Calculations on BiScS3 (space group Pnma, #62) with DFT-r2SCAN yield a formation energy per atom of -1.29 eV per atom.

Calculations on SnAsBr (space group P-3m1, #164) with r2SCAN+rVV10 yield a magnetic moment of 0.00 μB/atom.